Computed values

formula & space group & theory & result \\
\hline
AlOF & No. 92 & r2SCAN & shortest Al–O distance 1.77 Å; shortest Al–F distance 1.85 Å \\
C9H6BrClO & P21/c & r2SCAN+rVV10 & shortest C–H distance 1.08 Å; shortest C–O distance 1.21 Å; closest C–C contact distance 1.38 Å; shortest C–Cl distance 1.78 Å; shortest C–Br distance 1.97 Å \\
C$_{13}$H$_{10}$F$_{2}$N$_{2}$O$_{3}$ & No. 2 & r2SCAN+rVV10 & closest C–C contact distance 1.38 Å \\
PbLuAuS3 & Cmcm & r2SCAN & shortest Au–S distance 2.31 Å; shortest Lu–S distance 2.68 Å; shortest Pb–S distance 2.80 Å \\
Pb$_{3}$SBr$_{4}$ & No. 11 & r2SCAN+rVV10 & shortest Pb–S distance 2.68 Å; shortest Pb–Br distance 2.97 Å \\
Sr2PtAu3Ge4 & P-4m2 & r2SCAN & shortest Au–Ge distance 2.56 Å; shortest Pt–Ge distance 2.58 Å; shortest Sr–Au distance 3.42 Å \\
Na2MnGaF8 & Cmmm & r2SCAN+U & shortest Mn–F distance 1.81 Å; shortest Ga–F distance 1.82 Å; shortest Na–F distance 2.20 Å \\
BaSrGa$_{2}$Ge$_{2}$ & No. 164 & r2SCAN & shortest Ga–Ge distance 2.51 Å; shortest Sr–Ge distance 3.29 Å; shortest Ba–Ga distance 3.41 Å \\
K$_{2}$NaEuCl$_{6}$ & No. 166 & r2SCAN+rVV10 & shortest Eu–Cl distance 2.65 Å; shortest Na–Cl distance 2.66 Å; shortest K–Cl distance 3.39 Å \\
Rh$_{2}$Al$_{3}$ & No. 139 & r2SCAN & shortest Rh–Al distance 2.54 Å \\
EuNi$_{5}$P$_{3}$ & No. 63 & r2SCAN & shortest Ni–P distance 2.15 Å; shortest Eu–P distance 3.03 Å \\
In & No. 213 & r2SCAN & closest In–In contact distance 3.21 Å \\
Y$_{6}$GeSi$_{2}$Te$_{3}$ & No. 12 & r2SCAN+rVV10 & shortest Y–Ge distance 2.89 Å; shortest Y–Si distance 2.89 Å; shortest Y–Te distance 3.14 Å \\
TiSbSe$_{3}$ & No. 62 & r2SCAN+rVV10 & shortest Ti–Se distance 2.51 Å; shortest Sb–Se distance 2.65 Å \\
KBa4F10 & I4/m & r2SCAN & shortest Ba–F distance 2.65 Å; shortest K–F distance 2.75 Å \\
La$_{2}$NiPtO$_{6}$ & No. 12 & r2SCAN+U & shortest Pt–O distance 2.02 Å; shortest Ni–O distance 2.04 Å; shortest La–O distance 2.37 Å \\